Computed values

1. amorphous phase of InGaZnO4 (270 K/ps quench), O atom (neighbours Ga at 1.87 Å (which has 4 O), Ga at 2.04 Å (5 O), Zn at 2.24 Å (5 O), In at 2.25 Å (6 O), Zn at 2.48 Å (3 O); 3.72 Å from the defect) at an O vacancy (charge 0; the missing O was bonded to 1 In and 2 Zn; nearest metals Zn at 1.4 Å, In at 1.7 Å, Zn at 1.8 Å, In at 3.2 Å and Zn at 3.5 Å), 1 eV broadening, energy scale calibrated to ZnO's measured peak: r²SCAN with a full core hole (remark: not checked against measurements; a learned potential made the glass; the structure isn't a minimum in HSE06) X-ray absorption cross-section σ at O K-edge peak 1 of 2 1.10 Mb, X-ray absorption cross-section σ at the 2nd of 2 O K-edge peaks 0.93 Mb